Calculations on BeCN2 in I-4m2 with HSE06 yield a calculated bandgap of 5.02 eV.